First-principles data

PET-OMat-S (machine-learned potential) run on tetragonal MoGeSi (I4mm), (110) facet, 4.6 Å thick layer finished: surface formation energy = 1.66 J/m^2
PBE run on monoclinic HfTiSi4 (P2/c), Nb(Ti), 1 of 4 replaced finished: electronic density of states near the Fermi level (within about 0.4 eV) = 0.292 states/eV per atom